Task: estimate the mBEEF result for orthorhombic CrAl (space group Pnma) (remark: doubtful).
Answer: maximum atom-resolved spin moment 2.511 μ_B

Task: estimate the HSE12s result for the (110) facet of monoclinic Zr₃Ni₂Si₄ (space group C2/m) (thickness t = 10.8 Å) (remark: doubtful: it includes the strain energy of another functional's geometry).
Answer: surface energy σ 1.98 J m-2

Q: What does r2SCAN meta-GGA give for a neutral Cu vacancy in MgTiCu4 (space group F-43m) (24-atom cell)?
A: The electronic density of states near the Fermi level (within about 0.4 eV) is 0.656 states/eV per atom.

Task: estimate the r2SCAN meta-GGA result for P substituting for Ir in IrO2 (space group P42/mnm) (1 in 8).
Answer: unit-cell parameter a 4.460 Å, lattice parameter c 3.090 Å, average nearest-neighbor distance at the 6-coordinate dopant site 1.763 Å and relative change in volume per atom -3.436 %

Task: estimate the r2SCAN meta-GGA result for a neutral oxygen interstitial (Oᵢ) in trigonal V₆Ge₂P (space group P31m) (27-atom cell, chemical potentials of the pure elements).
Answer: energy of formation -2.20 eV

Task: estimate the MACE-MPA-0 (machine-learned potential) result for a neutral N interstitial in Ba3ScHf2O9 (space group P-3m1) (30-atom cell, from the pure elements).
Answer: energy of formation 1.98 eV

Task: estimate the rev-vdW-DF2 result for the (101) facet of tetragonal Ti₃WIr₂ (space group P4/mmm) (thickness t = 8.8 Å) (remark: doubtful: it includes the strain energy of another functional's geometry).
Answer: surface energy σ 3.13 J m-2

Task: estimate the DFT (PBEsol) result for tetragonal CrPt₉Ga₂ (space group P4/mmm).
Answer: electronic density of states near the Fermi level (within about 0.4 eV) 0.785 states/eV per atom, spin polarisation near the Fermi level 35.72 % and maximum atom-resolved spin moment 2.437 μ_B

Task: estimate the PET-OMAD-S (machine-learned potential) result for the (010) facet of orthorhombic K₃Na₂I₅ (space group Immm) (thickness t = 10.3 Å).
Answer: surface energy σ 0.08 J m-2

Task: estimate the DFT-LDA result for the (100) facet of tetragonal CaRh₂Ge₂ (space group P4/nmm) (thickness t = 6.3 Å) (remark: doubtful: it includes the strain energy of another functional's geometry).
Answer: surface energy σ 1.41 J m-2

Q: What does r2SCAN meta-GGA give for the (010) facet of orthorhombic AgCu₅ (space group Amm2) (thickness t = 6.6 Å)?
A: The electron work function is 4.30 eV.

Q: What does DFT (PBEsol) give for the (001) facet of monoclinic Rh₂In₅ (space group C2/m) (thickness t = 14.3 Å)?
A: The electronic density of states near the Fermi level (within about 0.2 eV) is 0.468 states/eV per atom.